First-principles data

According to HSE06, Hg1 S2 Se2 Sn1 Zn1 [C2, No. 5] (remark: doubtful: it includes the strain energy of another functional's geometry) has a mixing energy relative to HgZnSnS₄ and HgZnSnSe₄ in the I4̄ structure of 2.352 meV atom⁻¹.